Simulation summary

low-density amorphous InGaZnO₄ (5.24 g/cm³), Zn atom (bonded to 4 O; 3.06 Å from the defect) at an O vacancy (charge +2; the missing O was bonded to 1 In, 1 Ga and 1 Zn; nearest metals In at 2.2 Å, Zn at 2.2 Å, Ga at 2.8 Å, Zn at 3.1 Å and In at 3.5 Å) by r2SCAN (remark: such values missed their lab check; a learned potential made the glass; includes a lasting rearrangement of the glass; the sign means little, as η is near 1) => quadrupole coupling C_Q of ⁶⁷Zn -23.5 MHz, field-gradient asymmetry η 0.95